Zn₃Hg₂MgO₆(100) slab in C2, 10.1 Å film | PBEsol | electron affinity 5.14 eV
AlIn₂As₂Sb(100) slab in Imm2, 4.3 Å film | r2SCAN | electron affinity 3.70 eV